[DFT (r2SCAN)] K6OSe2 (P-3m1): hole effective mass (harmonic mean over directions) = 1.652 m_0, median photon energy of the optical transitions = 6.094 eV
[GLLB-SC] RbLiCuAs (P21/m), +1% biaxial strain in the (001) plane: hole effective mass (harmonic mean over directions) = 1.442 m_0
[OFR2] rhombohedral LaGaO3 (R-3c), +1.8% shear strain between [0001] and [1-100] (remark: doubtful): hole effective mass (harmonic mean over directions) = 1.411 m_0
[PBEsol+D3] B7N3Sb2As2 (P1): hole effective mass (harmonic mean over directions) = 0.420 m_0
[DFT (PBEsol)] Cd3STe2 (Imm2), -3% biaxial strain in the (001) plane, other dimensions held: hole effective mass (harmonic mean over directions) = 0.162 m_0, energy relative to the unstrained structure = 19.74 meV per atom, mean in-plane stress (negative in compression) = -3.533 GPa
[revTPSS] lead zirconate (PbZrO3) (R-3c): hole effective mass (harmonic mean over directions) = 0.684 m_0, median photon energy of the optical transitions = 5.961 eV
[TASK] Ga2S2Te (I41md), +0.5% uniaxial strain along [100]: hole effective mass (harmonic mean over directions) = 1.948 m_0
[DFT (PBEsol)] Mg2Zn3O5 (Imm2), -3% biaxial strain in the (001) plane (remark: doubtful): hole effective mass (harmonic mean over directions) = 0.780 m_0
[r²SCAN+D4] C22H24S2 (P-1) (remark: doubtful): hole effective mass (harmonic mean over directions) = 3.577 m_0
[WC] LaSiNbO6 (P-31c) (remark: doubtful): hole effective mass (harmonic mean over directions) = 1.180 m_0
[r²SCAN+D3(BJ)] hexaiodobenzene (C6I6), -2.25% biaxial strain in the (001) plane: hole effective mass (harmonic mean over directions) = 1.126 m_0, energy relative to the unstrained structure = 2.419 meV per atom, mean in-plane stress (negative in compression) = -0.748 GPa
[DFT (PBEsol)] Al2GaPAs2 (Imm2), +2.25% shear strain between [100] and [001]: hole effective mass (harmonic mean over directions) = 0.233 m_0, energy relative to the unstrained structure = 1.919 meV per atom, σ_shear = 1.245 GPa
[DFT (r2SCAN)] KNa4I5 (Immm): hole effective mass (harmonic mean over directions) = 0.906 m_0
[GLLB-SC] Hf3ZrO8 (P-4m2), -1% biaxial strain in the (001) plane (remark: doubtful): hole effective mass (harmonic mean over directions) = 1.293 m_0
[DFT (r2SCAN)] C8H5ClN4 (P-1), +1% biaxial strain in the (001) plane: hole effective mass (harmonic mean over directions) = 2.211 m_0
[HSE06+D3] C4H4N8 (P21/c), at 0.5 GPa (remark: doubtful): hole effective mass (harmonic mean over directions) = 2.990 m_0
[r²SCAN+rVV10] C6H8Cl2N2Ni (P2/c) (remark: doubtful): hole effective mass (harmonic mean over directions) = 2.581 m_0
[DFT (r2SCAN)] CaIn2SiO6 (Cc), at 6 GPa (remark: doubtful): hole effective mass (harmonic mean over directions) = 2.204 m_0
[GLLB-SC] moganite (silica) (C2/c), +3% uniaxial strain along [100] (remark: doubtful): hole effective mass (harmonic mean over directions) = 3.905 m_0
[DFT (LDA)] Al3GaS4F4 (P3m1): hole effective mass (harmonic mean over directions) = 1.916 m_0
[DFT (LDA)] SrCaSe4 (P4/nbm) (remark: doubtful: the gap is so narrow that the bands may be inverted): hole effective mass (harmonic mean over directions) = 0.380 m_0
[hybrid DFT (HSE06)] Rb2CaMgSb2 (P-4m2), +1% uniaxial strain along [001] (remark: doubtful): hole effective mass (harmonic mean over directions) = 0.788 m_0
[EV93] carbon dioxide (CO2) (C2/c) (remark: doubtful): hole effective mass (harmonic mean over directions) = 3.471 m_0
[DFT (LDA)] Ba2InGaO5 (Cm), +0.5% biaxial strain in the (001) plane: hole effective mass (harmonic mean over directions) = 3.412 m_0
[DFT (LDA)] KH2I (P21/m) (remark: doubtful): hole effective mass (harmonic mean over directions) = 1.696 m_0
[r²SCAN-L] Ga5Al2Sb7 (I-4m2): hole effective mass (harmonic mean over directions) = 0.098 m_0
[DFT (r2SCAN)] rhombohedral BiAlO3, +1.2% uniaxial strain along [11-20] (remark: doubtful): hole effective mass (harmonic mean over directions) = 1.780 m_0
[DFT (r2SCAN)] Rb2K2CdBi2 (R-3m), +2% biaxial strain in the (10-10) plane, other dimensions held (remark: doubtful): hole effective mass (harmonic mean over directions) = 1.328 m_0
[mBJ] HfO2 (Pca21), -2.25% uniaxial strain along [001]: hole effective mass (harmonic mean over directions) = 2.148 m_0
[optPBE-vdW] Cs2LiFeCl6 (Fm-3m) (remark: not the ground state; doubtful): hole effective mass (harmonic mean over directions) = 1.216 m_0
[GAM] InGaS3 (P61): hole effective mass (harmonic mean over directions) = 5.623 m_0
[r²SCAN+D3(BJ)] HfZr2S5Te (P1), -2% biaxial strain in the (001) plane: hole effective mass (harmonic mean over directions) = 0.359 m_0, energy relative to the unstrained structure = 9.471 meV per atom, mean in-plane stress (negative in compression) = -3.153 GPa